{"compound": "tetragonal TlPd2GaSe4", "space_group": "P4/nmm, No. 129", "method": "hybrid DFT (HSE06)", "formation energy [eV/atom]": -0.5}